Simulation summary

With HSE06, we obtain for CsCaSbCl6 (space group No. 149) a unit-cell edge length a of 7.118 Å, a c-axis lattice parameter of 7.679 Å, a D_calc of 2.501 g/cm^3, an average nearest-neighbor distance ⟨d_NN⟩ of 2.773 Å and a shortest interatomic distance d_min of 2.666 Å.

Calculations on Ag7Cu2 (space group P-1) with r2SCAN yield a unit-cell edge length a of 4.933 Å, a lattice constant b of 4.941 Å, a c-axis lattice parameter of 6.194 Å, a D_calc of 10.14 g/cm^3, an average nearest-neighbor distance ⟨d_NN⟩ of 2.712 Å and a shortest interatomic distance d_min of 2.667 Å.